r2SCAN meta-GGA predicts that an N vacancy near the interface of a SiO2 layer on top of Si3N4 (within a-Si3N4, 6.2 Å beyond interface 2, first shell of 3 Si) (remark: one site in one model; the same calculation in HSE06 missed its lab check) has a trap energy ET − EV for the 0/-1 transition, with respect to the a-Si3N4 valence band of 2.19 eV and a trap energy ET − EV for the -1/-3 transition, with respect to the a-Si3N4 valence band of 2.54 eV.